Simulation summary

Q: What does r²SCAN molecular dynamics give for the recoil ejection of S from the surface of pristine Cu(110) after an uptake of 11.2 S atoms nm⁻² (kick along the outward normal to the S atom, which has 4 S-Cu bonds to the surface and is outermost, 0.72 nm² cell at 0 K, one trajectory after a recoil of 6.542 eV)?
A: The upward displacement of the S atom at 104.25 fs is 3.53 angstrom.